Simulation summary

r²SCAN+rVV10 run on a free-standing (111) film of 8 cation layers cut from rhombohedral (R3) HfO2, indexed on a 5.1 × 5.1 × 5.1 Å cell, bare, faces named by its polarization as cut (remark: not checked against measurements; the film left that phase as it relaxed, and what it became depends on the search) finished: excess stress per surface in the direction of the 7.13 Å cell edge (positive values tensile) = -3.43 N/m, surface excess stress per side of the slab, at right angles to the 7.13 Å cell axis (negative if compressive) = -0.30 N/m, per-face excess shear stress magnitude along the 7.13 Å cell vector = 2.24 N/m
B2GP-PLYP-D3(BJ)//ωB97X-D3(BJ) run on dissociative attachment process e + LaOCl → O⁻ + LaCl in the gas phase (remark: not checked against measurements; a ground state's spin is unsure) finished: thermochemical onset at 0 K = 6.20 eV
transition-state theory on optB88-vdW//r²SCAN+rVV10 run on bare Ru(0001), reaction MoO2Cl2 → MoO2Cl* + Cl* at a full inhibitor layer of pyridine (bound by pyridine → pyridine*; 2.5 per nm²), 1.57 nm² cell, gas at 10 Pa (remark: not checked against measurements; a lower path may exist; from a constrained structure, not a true saddle; the inhibitors move aside, over an unknown barrier; the top may be a constrained point on the way into the layer; with estimated vibrations) finished: lg(r_net / s⁻¹) per site, competing pathways excluded, T = 250 °C = -0.3, lg(r_net / s⁻¹) per site, competing pathways excluded, T = 400 °C = 2.5, lg(r_net / s⁻¹) per site, competing pathways excluded, T = 550 °C = 2.3
harmonic transition-state theory on rev-vdW-DF2 run on dissociation of adsorbed SiHI3 into adsorbed SiHI2 and adsorbed I on the Ru/Si-terminated (110) surface of CsCl-type RuSi (remark: this method missed its lab check on barriers; it probably has a faster way to split; DFT didn't follow the whole path) finished: decadic logarithm of the forward rate coefficient in s⁻¹ at 200 °C = 11.7, decadic logarithm of the forward rate coefficient in s⁻¹ at 300 °C = 11.8, decadic logarithm of the forward rate coefficient in s⁻¹ at 400 °C = 11.9, log10 of the backward rate constant in site⁻¹ s⁻¹ at 300 °C and unit coverages = -5.3, log10 of the fraction of gas-phase collisions with the surface that lead to reaction at 300 °C = 0.0
CCSD(T)//ωB97X-D3(BJ) run on gas-phase ion-pair dissociation e⁻ + N2H2 → N2H⁺ + H⁻ + e⁻, parent molecule: diazene (remark: not checked against measurements) finished: thermochemical onset at 0 K = 10.12 eV
r²SCAN run on low-density a-InGaZnO4 (ρ = 5.53 g/cm³), Ga atom (neighbours O at 1.82, 1.86 and 1.86 Å; H at 1.58 Å; nearest metal Zn at 3.13 Å; 1.58 Å from the defect) at an O vacancy holding one H (charge 0; as H on metal; the missing O was bonded to 1 In and 2 Ga; nearest metals Ga at 1.7 Å, In at 2.3 Å, Ga at 2.5 Å, Ga at 3.5 Å and Zn at 3.6 Å) (remark: a learned potential made the glass; it may ionize in a larger cell; this form is never the stable one in HSE06) finished: integrated s spin density within the atom's PAW sphere = 0.005 electrons, p-electron spin moment of the atom within its PAW sphere = 0.009 electrons, d-orbital spin population in the atom's PAW sphere = 0.002 electrons
r²SCAN run on Cl segregated at the Σ9 (114)[1-10] symmetric tilt grain boundary in bcc Mo, A = 0.84 nm² per solute (remark: only its sign was checked against measurements) finished: Δ(2γ_int) per solute atom in the Rice-Wang model, solute at its most stable site on either fracture surface (negative = embrittling) = -4.02 eV, change in ideal work of separation per area, solute in its most stable free-surface site on either side = -0.76 J m⁻²
r²SCAN run on amorphous 1:3:6 indium-gallium-zinc oxide, O atom (bonded to 1 In, 1 Ga and 2 Zn; 2.72 Å from the defect) at interstitial H (charge +1; as a hydroxyl; nearest metals Zn at 2.4 Å, Ga at 2.4 Å, Ga at 2.5 Å, Ga at 2.5 Å and Zn at 2.6 Å) (remark: such values missed their lab check; a learned potential made the glass; includes a lasting rearrangement of the glass) finished: ¹⁷O QCC (C_Q) = 2.28 MHz, electric field gradient asymmetry parameter = 0.48
r²SCAN with spin–orbit coupling run on STl (No. 166), r2SCAN-optimized geometry (remark: without dispersion, so weakly bound layers or chains may lie too far apart; its Fermi surface is small, so slight doping could change this greatly; it has a gap, or nearly one, in some functional, so may be no metal) finished: average Fermi velocity = 3.80 ×10⁵ m/s
HSE06 + Boltzmann transport with a constant relaxation time run on LaNiZn (No. 189), r2SCAN-optimized geometry (remark: the same calculation in r2SCAN missed its lab check on Hall coefficients for a constant mean free path) finished: 295 K ordinary Hall coeff. (low field, B along a, − for electrons, + for holes) = -2.75 ×10⁻¹⁰ m³/C, low-field ordinary RH (295 K, H ∥ c) = -0.007 ×10⁻¹⁰ m³/C, 295 K ordinary Hall coeff. (low field, avg. over directions, − for electrons, + for holes) = -1.83 ×10⁻¹⁰ m³/C
r²SCAN on r²SCAN+rVV10 geometries run on non-crystalline SiO2 carrying 4.1 OH per nm² of surface, N atom (in a molecule with no bond to the surface; bonded to H and 2 C) of intact adsorbed pyrrole, coverage = 0.69/nm2 (remark: one small patch, and a learned potential made the glass; the surface is metastable, as it has a lower form) finished: Bader charge on N in the ground state = -1.37 e, final-state partial charge on N from Bader analysis, including the charge of the core hole = -1.26 e, number of electrons gained by the adsorbate on core-hole formation from Bader analysis, which overestimates the charge transfer = 0.07
GGA-PBEsol run on Heusler CuRh2Sn (No. 225) finished: a = 6.128 Å; vs lab value: a = 6.146 Å (L21 Heusler, powder, 298 K)
RPBE//rev-vdW-DF2 run on the reaction N2H4* → 2 NH2* on W(110) (remark: not checked against measurements) finished: reaction energy with each species adsorbed separately = -2.68 eV
HSE06 (relaxed in HSE06) run on interstitial F in amorphous In-Zn oxide (In:Zn = 1:5), at a site where it rests at charge -1 as a fluoride ion, with F bonded to Zn at 2.04 Å, Zn at 2.16 Å, Zn at 2.33 Å, Fermi level at the conduction band minimum, against ½F2 (remark: a learned potential made the glass; not checked against measurements; one site in one model) finished: E_f (q = -1) = -2.96 eV
LDA run on HfO2 (polar orthorhombic Pca2₁) doped with Lu on 6.25% of the cation sublattice and charge-balanced by vacancies on 1.56% of O sites, zero stress, single Hf30Lu2O63 SQS, homogeneous polarization switching via the tetragonal phase (remark: the same calculation in r2SCAN+rVV10 missed its lab check; the tetragonal structure is distorted; real films switch at far lower fields) finished: forward intrinsic coercive field (maximum-slope estimate from the switching path) = 17.3 MV/cm, homogeneous-switching coercive field from the path's steepest slope, backward = 13.9 MV/cm
r²SCAN run on diamond cubic Si (No. 227), vacancy–F defect pair (V_Si–F_i), lowest-energy structure taken separately for each charge (remark: the spin is unsure) finished: relaxation volume in charge state -1 with the Fermi level at the valence band maximum = -0.9 Å3, Ω_rel for q = -1 with EF at the conduction-band minimum = 1.9 Å3, biaxial strain coefficient of the formation energy ((001) plane, tensile strain positive) in charge state -1, Fermi energy at the valence-band maximum = 7 meV/%, rate of change of the formation energy with uniaxial-stress tensile strain along [110], q = -1, Fermi energy at the valence band edge, lowest value over orientations = -30 meV/%, strain coefficient of the formation energy (tension positive) for uniaxial loading along [110] with free lateral relaxation, most positive over orientations, charge -1, Fermi level at EV = 37 meV/%